DFT results

Calculations on an O atom (bonded to C and Sn; accepting an H bond from O; one of 4 alike) of intact adsorbed Sn(OMe)4 on silanol-terminated SiO₂ (α-cristobalite, (101) face) with 4.9 single ≡Si–OH sites per nm² (coverage 0.61 per nm²) with r2SCAN ΔSCF on r2SCAN+rVV10 geometries (remark: not checked against measurements) yield a core-level O 1s binding-energy shift (relative to O bonded to C and Sn in gaseous Sn(OMe)4) of -0.47 eV, an initial-state part of the O 1s shift (relative to O bonded to C and Sn in gaseous Sn(OMe)4) of 0.11 eV and a final-state (screening) part of the O 1s shift (relative to O bonded to C and Sn in gaseous Sn(OMe)4) of -0.58 eV.
With RPBE on rescaled rev-vdW-DF2 geometries, we obtain for inward diffusion of N at the Si-terminated MnP-type RhSi(011) surface (axes b < a < c, 1.3 N atoms/nm², from its most stable site on the surface to that up to 2.15 Å deep) (remark: not checked against measurements) an overall energy barrier without zero-point correction of 1.72 eV.